DFT results

With LDA (VWN), we obtain for hexagonal AgAlO$_2$ (silver aluminate) [P6$_3$/mmc] an energy relative to the R$\bar{3}$m phase of 0.00 meV per atom.
Calculations on AgRhS2 [P3m1] with SevenNet-l3i5 (machine-learned potential) yield an energy relative to the R$\bar{3}$m phase of 62.24 meV per atom.
Calculations on rhombohedral SiP (silicon phosphide) [R3m] with LDA (remark: doubtful: it includes the strain energy of another functional's geometry) yield an energy relative to the R$\bar{3}$m phase of -1.77 meV per atom.
With r2SCAN, we obtain for orthorhombic HfMgN$_2$ [Pnma] an energy relative to the R$\bar{3}$m phase of 41.83 meV per atom.
With r2SCAN, we obtain for Mg2SSe [I-42d] an energy relative to the R$\bar{3}$m phase of 0.94 meV per atom.
Calculations on tetragonal ordered Mg$_{0.5}$Cd$_{0.5}$O [I$\bar{4}$2d] with HSE06 (remark: doubtful: it includes the strain energy of another functional's geometry) yield an energy relative to the R$\bar{3}$m phase of 13.00 meV per atom.
With RPA@r2SCAN, we obtain for cubic InS (indium monosulfide) [F$\bar{4}$3m] an energy relative to the R$\bar{3}$m phase of 417.5 meV per atom.
Calculations on rhombohedral sodium azide (initial structure: R3m) with r2SCAN yield an energy relative to the R$\bar{3}$m phase of -0.19 meV per atom.
With optB88-vdW, we obtain for rhombohedral Bi$_2$Te$_3$ (bismuth telluride) [R3m] an energy relative to the R$\bar{3}$m phase of 19.08 meV per atom.
With mBEEF, we obtain for 2H-copper gallium oxide [P6$_3$/mmc] an energy relative to the R$\bar{3}$m phase of 0.90 meV per atom.
With LDA+SOC, we obtain for Sc2SbTe [P4/mmm] (remark: doubtful: it includes the strain energy of another functional's geometry) an energy relative to the R$\bar{3}$m phase of 0.02 meV per atom.
With LDA, we obtain for orthorhombic AlAuS$_2$ [Ibam] (remark: doubtful: it includes the strain energy of another functional's geometry) an energy relative to the R$\bar{3}$m phase of 66.77 meV per atom.